According to r2SCAN meta-GGA, TaPd12In3 (Cmmm, #65) has a mass density of 11.86 g/cc, an energy above the convex hull of competing phases of -5 meV per atom, a cohesive energy per atom of 4.55 eV per atom and a density of states at the Fermi level of 0.39 per eV per atom.